Crystal & Space group & Functional & Result \\
\hline
TaMnRuAl & P4mm & DFT (r2SCAN) & average Bader volume per Ta atom 14.2 Å³; average Bader volume per Mn atom 14.6 Å³; average Bader volume per Ru atom 20.7 Å³; average Bader volume per Al atom 8.2 Å³ \\
orthorhombic CaMnSnO4 & Imma & r2SCAN+U & average Bader volume per Ca atom 13.7 Å³; average Bader volume per Mn atom 10.6 Å³; average Bader volume per Sn atom 10.2 Å³; average Bader volume per O atom 15.3 Å³ \\
Ti6ZnBi & Pm-3 & DFT (r2SCAN) & average Bader volume per Ti atom 14.8 Å³; average Bader volume per Zn atom 22.4 Å³; average Bader volume per Bi atom 28.9 Å³ \\
monoclinic Zn2InGa6 & C2/m & DFT (r2SCAN) & average Bader volume per Zn atom 16.7 Å³; average Bader volume per In atom 23.1 Å³; average Bader volume per Ga atom 18.9 Å³ \\
orthorhombic SrCaPd & Pnma & DFT (r2SCAN) & average Bader volume per Sr atom 23.1 Å³; average Bader volume per Ca atom 18.6 Å³; average Bader volume per Pd atom 49.8 Å³ \\
CeBN2 & P-1 & DFT (r2SCAN) & average Bader volume per Ce atom 17.7 Å³; average Bader volume per B atom 2.1 Å³; average Bader volume per N atom 14.6 Å³ \\
monoclinic RbCu2BrCl2 & P21/m & r2SCAN+rVV10 & average Bader volume per Rb atom 27.4 Å³; average Bader volume per Cu atom 13.2 Å³; average Bader volume per Br atom 32.0 Å³; average Bader volume per Cl atom 29.4 Å³ \\
orthorhombic Pd8GaTe2 & Immm & DFT (r2SCAN) & average Bader volume per Pd atom 16.8 Å³; average Bader volume per Ga atom 12.0 Å³; average Bader volume per Te atom 19.6 Å³ \\
tetragonal HfTiPd & P4/mmm & DFT (r2SCAN) & average Bader volume per Hf atom 18.7 Å³; average Bader volume per Ti atom 12.3 Å³; average Bader volume per Pd atom 21.9 Å³ \\
C14H15ClHg2I2N2OS & P-1 & r2SCAN+rVV10 & average Bader volume per I atom 51.2 Å³; average Bader volume per Cl atom 30.7 Å³ \\
monoclinic HfTi2NiPd3As4 & Pm & DFT (r2SCAN) & average Bader volume per Hf atom 13.6 Å³; average Bader volume per Ti atom 10.5 Å³; average Bader volume per Ni atom 12.8 Å³; average Bader volume per Pd atom 17.8 Å³; average Bader volume per As atom 20.5 Å³ \\
orthorhombic Mg2TiO4 & Pbam & DFT (r2SCAN) & average Bader volume per Mg atom 4.7 Å³; average Bader volume per Ti atom 6.7 Å³; average Bader volume per O atom 13.8 Å³ \\
monoclinic C2H6CdO6 & P21/c & r2SCAN+rVV10 & average Bader volume per Cd atom 14.8 Å³; average Bader volume per H atom 3.2 Å³; average Bader volume per C atom 6.3 Å³; average Bader volume per O atom 17.5 Å³ \\
Ti4Rh2Zn3 & C2/m & DFT (r2SCAN) & average Bader volume per Ti atom 11.2 Å³; average Bader volume per Rh atom 21.3 Å³; average Bader volume per Zn atom 15.9 Å³ \\
tetragonal LaNbRu & P4/nmm & DFT (r2SCAN) & average Bader volume per La atom 25.2 Å³; average Bader volume per Nb atom 16.6 Å³; average Bader volume per Ru atom 27.5 Å³ \\
K3AgPb2O6 & C2/m & DFT (r2SCAN) & average Bader volume per K atom 17.8 Å³; average Bader volume per Ag atom 18.8 Å³; average Bader volume per Pb atom 14.6 Å³; average Bader volume per O atom 14.3 Å³ \\
tetragonal CaNiIrGa2 & I-4m2 & DFT (r2SCAN) & average Bader volume per Ca atom 13.4 Å³; average Bader volume per Ni atom 15.1 Å³; average Bader volume per Ir atom 23.8 Å³; average Bader volume per Ga atom 17.1 Å³ \\
CsBiBe2Cl8 & R-3 & r2SCAN+rVV10 & average Bader volume per Cs atom 35.9 Å³; average Bader volume per Bi atom 20.3 Å³; average Bader volume per Be atom 1.8 Å³; average Bader volume per Cl atom 30.9 Å³ \\
Bi3NbO7 & P-1 & DFT (r2SCAN) & average Bader volume per Bi atom 19.0 Å³; average Bader volume per Nb atom 9.0 Å³; average Bader volume per O atom 14.0 Å³ \\
monoclinic CsAuSnSe3 & C2/m & r2SCAN+rVV10 & average Bader volume per Cs atom 40.6 Å³; average Bader volume per Au atom 29.3 Å³; average Bader volume per Sn atom 20.5 Å³; average Bader volume per Se atom 36.1 Å³ \\
orthorhombic MnInF3 & Ama2 & r2SCAN+U & average Bader volume per Mn atom 12.2 Å³; average Bader volume per In atom 30.7 Å³; average Bader volume per F atom 16.5 Å³ \\
ScTiFe4 & F-43m & DFT (r2SCAN) & average Bader volume per Sc atom 10.6 Å³; average Bader volume per Ti atom 11.8 Å³; average Bader volume per Fe atom 15.3 Å³ \\
monoclinic SrPbCdO4 & P2/m & DFT (r2SCAN) & average Bader volume per Sr atom 16.0 Å³; average Bader volume per Pb atom 14.3 Å³; average Bader volume per Cd atom 15.3 Å³; average Bader volume per O atom 14.0 Å³ \\
tetragonal AgZn4Ga4 & I4/mmm & DFT (r2SCAN) & average Bader volume per Ag atom 18.0 Å³; average Bader volume per Zn atom 14.7 Å³; average Bader volume per Ga atom 16.9 Å³ \\
orthorhombic Ca2CuIn3 & Pmm2 & DFT (r2SCAN) & average Bader volume per Ca atom 14.9 Å³; average Bader volume per Cu atom 23.2 Å³; average Bader volume per In atom 31.9 Å³ \\
Tl2PbMgO6 & R3 & DFT (r2SCAN) & average Bader volume per Tl atom 16.2 Å³; average Bader volume per Pb atom 13.8 Å³; average Bader volume per Mg atom 4.8 Å³; average Bader volume per O atom 13.4 Å³ \\
beta-Li2TiO3 & C2/c & DFT (r2SCAN) & average Bader volume per Li atom 2.9 Å³; average Bader volume per Ti atom 6.7 Å³; average Bader volume per O atom 13.4 Å³ \\
tetragonal Mg2Ni2PtZn5 & P4/mbm & DFT (r2SCAN) & average Bader volume per Mg atom 5.9 Å³; average Bader volume per Ni atom 16.2 Å³; average Bader volume per Pt atom 23.3 Å³; average Bader volume per Zn atom 15.0 Å³ \\
Cs3Fe2Br9 & P63/mmc & r2SCAN+U+rVV10 & average Bader volume per Cs atom 36.9 Å³; average Bader volume per Fe atom 10.4 Å³; average Bader volume per Br atom 36.1 Å³ \\
triclinic Rb2Cu(H2P2O7)2·2H2O & P-1 & r2SCAN+U & average Bader volume per Rb atom 27.0 Å³; average Bader volume per Cu atom 9.2 Å³; average Bader volume per H atom 1.6 Å³; average Bader volume per P atom 2.9 Å³; average Bader volume per O atom 17.4 Å³ \\
tetragonal BaPd2Ga2 & I4/mmm & DFT (r2SCAN) & average Bader volume per Ba atom 25.6 Å³; average Bader volume per Pd atom 24.2 Å³; average Bader volume per Ga atom 17.1 Å³ \\
orthorhombic Zr2Rh2Ga & Immm & DFT (r2SCAN) & average Bader volume per Zr atom 14.6 Å³; average Bader volume per Rh atom 21.6 Å³; average Bader volume per Ga atom 16.1 Å³ \\